Calculated properties

* reaction acac* → CH3CCHC(CH3)O* + O* on Si-terminated CoSi2(111), acac: acetylacetonate: r2SCAN+rVV10//rev-vdW-DF2 (remark: the same calculation in rev-vdW-DF2 missed its lab check) activation energy from the adsorbed reactant 0.36 eV
* Al5W (P6322, no. 182), exchange of a host Al atom with a neighboring Al vacancy, 2b → 2d atomic jump on the aluminum sublattice, length 2.81 Å, vector (0.33, 0.67, 0) in units of the cell vectors: RPBE + a wind-force scattering model (remark: the same calculation in r2SCAN missed its lab check; its sign is often wrong in transition metals) K (= Z*_w·ρ, j ∥ jump direction, negative along the electron flow) -40 micro-ohm cm
* zinc-blende silicon carbide, nickel atom occupying a carbon lattice site, charge state +2, off-site Ni (interstitial–vacancy-like), free-carrier scattering neglected, defect concentration 1×10²⁰ cm⁻³: HSE06 (partly with r2SCAN force constants) + T-matrix and Boltzmann transport (remark: the same calculation in r2SCAN missed its lab check on dopants that give free carriers; the defect's scattering is probably a little low; may not be converged in the phonon mesh; from a small supercell, whose images affect the defect strongly) κ_L (300 K, defect IFC perturbation only) 211 W/(m K)
* gaseous tBuI, name: tert-butyl iodide: ωB97M-V//ωB97X-D3(BJ) (remark: not checked against measurements; spin-contaminated) negative-ion vertical detachment energy (ion made up of loosely held fragments) 3.12 eV
* gaseous C2H4Cl3Si2 (SMILES Cl[Si]1C[Si](Cl)(Cl)C1): ωB97M-V//ωB97X-D3(BJ) (remark: not checked against measurements) IE_ad (rearranged cation structure) 7.09 eV
* beta-Si3N4 (P63/m), interstitial Au, charge 0, spin 1/2, about C3h symmetry, nucleus: Si with 4 N at 1.73 Å, 6.06 Å from the atom with the most spin, mean of 6 alike: PBEsol on HSE06 geometries (remark: the isotropic part lacks core polarization) isotropic hyperfine interaction with the ²⁹Si nucleus -1.38 MHz, anisotropic ²⁹Si hyperfine constant b (A∥ = a + 2b) -0.05 MHz
* freestanding (111)-oriented monoclinic Hf0.5Zr0.5O2 (P21/c) thin film with a thickness of 5 cation layers, layered Hf/Zr ordering, 1 adsorbed NH3 per face, 49 Å² surface cell: r2SCAN on r2SCAN+rVV10 geometries (remark: not checked against measurements) γ_surf (mean of both faces, relative to the crystal and free NH3 at 0 K) 0.9 J m⁻², ΔE vs. bulk m-phase (P21/c) and free NH3 at 0 K 286.5 meV per cation, total-energy change on adsorption per NH3 added to the pristine slab (negative if stabilizing) -1.448 eV
* nickel monoaluminide (NiAl) (Pm-3m, no. 221), (111) face, 16.5 Å thick slab, stepped cleavage, 4.05 × 7.01 Å surface cell, Al atom 0.46 Å below the topmost atom: r²SCAN net Bader charge 1.51 e, d_min(Al-Ni) 2.404 Å
* α-cristobalite SiO2(101) with 4.9 Si-CH3 per nm² and adsorbed B2H6, molecularly adsorbed at 0.61 per nm²: r2SCAN+rVV10 Bader net charge on the adsorbed molecule or its fragments 0.00 e, vacuum energy level shift on adsorption -0.01 eV
* amorphous Ga-Zn-O with Ga:Zn = 1:5, O atom (bonded to 1 Ga and 2 Zn at 1.87 to 1.96 Å), melt-quench model no. 1, without defects: HSE06 on r2SCAN geometries (remark: such values missed their lab check; a learned potential made the glass) oxygen-17 quadrupolar coupling C_Q 3.41 MHz
* single Al adatom on the fcc Al (331) surface, ideal, unreconstructed surface: RPBE + transition-state theory with r2SCAN vibrations (remark: the same calculation in r2SCAN missed its lab check) log10[D_d (cm²/s)] across [-110] at T = 300 °C -7.4, log10 of the surface-layer thickness times mass-transport surface diffusivity, δD_s, in cm³/s at 100 °C, transverse to [-110] -21.1, log10 of the surface-layer thickness times mass-transport surface diffusivity, δD_s, in cm³/s at 300 °C, transverse to [-110] -17.0, log10 of the surface-layer thickness times mass-transport surface diffusivity, δD_s, in cm³/s at 400 °C, transverse to [-110] -15.9
* monoclinic zirconium dioxide (P21/c, no. 14), oxygen-site vacancy, charge -1, spin 1/2, on the O site with 4 Zr at a mean 2.21 Å, about C1 symmetry, nucleus: Zr with 7 O at 2.05 to 2.29 Å, 5.81 Å from the atom with the most spin: r2SCAN on HSE06 geometries (remark: hardly checked against measurements for such a metal; much of the isotropic part may be the PAW potential's error; the isotropic part is numerically unsure by about 3 MHz; the orbital term is left out, and may be large; the isotropic part lacks core polarization; in a test radical the isotropic part was over 25% off the all-electron value) ⁹¹Zr isotropic hyperfine coupling constant -8.58 MHz
* (110) face of bare molybdenum, ordered monolayer of the phosphonic acid C10H6F17O3P (R-PO(OH)2 → RPO3H* + ½ H2, R = 1H,1H,2H,2H-perfluorodecyl), molecules packed at 2.38 per nm², 1 to a cell: rev-vdW-DF2 (remark: this kind of calculation missed its lab check; such tilts were far too large) tail-group tilt (from surface normal) 52 deg
* Gd-doped polar orthorhombic ZrO2 (Pca2₁) with Gd on 6.25% of cation sites and charge-compensating vacancies on 1.56% of O sites, (111) epitaxial film, biaxial strain of +2%, alloy modelled by one Zr30Gd2O63 SQS, spatially uniform switching where the spacer layers turn polar and the polar layers turn into spacers: r2SCAN+rVV10 anion switching displacement relative to the cations (mean) 0.464 Å, Z* of an anion averaged over its travel -1.99 e
* porous organosilicate glass (SiCOH) with a CH3:Si ratio of 2:3 (Si27C18O45H54 model), reaction Si-O + H2O → Si-OH + H-O of one molecule with one Si-O bond, pre-reaction complex at one representative 1.63 Å Si–O bond, attacked Si coordinated by 3 O and 1 C, leaving O by 2 Si, Si–O–Si angle 133°: r2SCAN+rVV10 (remark: the glass is a bond-switching model) net atomic charge on the attacked Si (Bader) 3.15 e, net Bader charge on the departing O -1.64 e, q_Bader(O of the molecule) -1.26 e, Bader charge on the transferred H atom 0.61 e
* hafnon (hafnium orthosilicate), hafnium-site vacancy, charge 0, atom: O with 1 O at 1.49 Å and 1 Si at 1.70 Å, 1.9 Å from the defect: r2SCAN ΔSCF (remark: such values missed their lab check) initial-state O 1s binding-energy shift with respect to the pristine crystal 2.01 eV
* amorphous Ga-Zn-O with Ga:Zn = 1:1, Zn atom (neighbours O at 1.98, 2.00, 2.05 and 2.16 Å; H at 1.76 Å; nearest metal Ga at 3.05 Å; 1.76 Å from the defect) at interstitial H (charge 0; as H on metal; nearest metals Zn at 1.8 Å, Ga at 2.6 Å, Ga at 2.7 Å, Ga at 2.8 Å and Ga at 2.9 Å): r²SCAN (remark: a learned potential made the glass; this form is never the stable one in HSE06) s-projected atomic spin population (PAW sphere) -0.001 electrons, p spin population ρ_p inside the atom's PAW sphere 0.014 electrons, d contribution to the atomic spin moment inside the PAW sphere 0.067 electrons
* Cr–Bi pair (neutral atoms, isolated), stationary Cr atom bombarded by Bi at the stated lab energy, classical treatment, repulsive wall only, lowest state found: scalar-relativistic r2SCAN (remark: not checked against measurements) nuclear stopping cross section at 502 eV 803 eV Å², nuclear stopping cross section at 1506 eV 1490 eV Å², nuclear stopping cross section at 5019 eV 2670 eV Å², nuclear stopping cross section at 15057 eV 4340 eV Å²
* amorphous Ga-Zn oxide (Ga:Zn = 2:1), O atom (bonded to 1 Ga and 2 Zn; 3.62 Å from the defect) at interstitial H (charge -1; as H on metal; nearest metals Ga at 1.7 Å, Ga at 1.8 Å, Ga at 3.2 Å, Ga at 3.3 Å and Ga at 3.6 Å): LAK on r2SCAN geometries (remark: such values missed their lab check; a learned potential made the glass; usually not the lowest form at this charge; includes a lasting rearrangement of the glass) oxygen-17 quadrupolar coupling C_Q 4.57 MHz
* amorphous HfO2 with 6.7 OH per nm², reaction [C4H9N]H* + HfCp(NMe2)3 → [C4H9N]Hf(C5H5)(NMe2)2* + HNMe2 (HfCp(NMe2)3 = (cyclopentadienyl)tris(dimethylamido)hafnium) at a full inhibitor layer of butylamine (bound by BuNH2 + OH* → C4H10N* + H2O; 4.2 per nm²), 1.19 nm² cell: r2SCAN+rVV10 (remark: not checked against measurements; one patch of a glass that a learned potential made) final-state energy with products adsorbed, relative to reactants at infinite separation 1.38 eV, E(separated products) − E(separated reactants) 1.00 eV
* amorphous In-Zn-O with In:Zn = 1:1, O atom (bonded to 1 In and 3 Zn at 1.94 to 2.23 Å), melt-quench model no. 4, without defects: LAK on r2SCAN geometries (remark: such values missed their lab check; a learned potential made the glass; the sign means little, as η is near 1) oxygen-17 quadrupolar coupling C_Q -1.85 MHz
* gaseous Ru(CO)3(NCMe), name: (acetonitrile)tricarbonylruthenium: ωB97M-V//ωB97X-D3(BJ) Ru(4d) character of the hole left by vertical ionisation 77 %, Ru(5s) character of the hole left by vertical ionisation 9 %, C(2p) character of the hole left by vertical ionisation 6 %, O(2p) character of the hole left by vertical ionisation 6 %, root-mean-square radius of the orbital emptied on vertical ionisation 1.4 Å
* clean GaP(110), reaction SiH4(g) → SiH3* + H* (dissociative adsorption; SiH3 goes to the P atom and H to the Ga atom) at two bonded surface atoms (bare Ga and bare P), 1.25 nm² cell: r2SCAN+rVV10 change in the cell's outward dipole (with the products adsorbed, from the surface before the step) 0.10 e Å
* fcc Cu Σ9 (221)[1-10] symmetrical tilt grain boundary with Si impurity, one Cu atom replaced by solute per 0.77 nm² of GB, 3.4 Å from the boundary plane: r²SCAN (remark: this method missed its lab check) solute segregation energy, referenced to a substitutional site in bulk Cu (negative values favour segregation) 0.10 eV